| compound | case | method | remark | QB(Au), relaxed site [e] | V_Bader(Au) at the energy minimum [Å3] | atomic magnetic moment of Au at a local energy minimum [μB] | d_min(Au–X) at rest, X = any neighbouring atom [angstrom] |
|---|---|---|---|---|---|---|---|
| additional gold atom in the amorphous Ti35Al15N50 matrix | geometry-optimized from the largest cavities, site average | r2SCAN | a learned potential made the glass | -1.52 | 28.5 | 0 | 2.39 |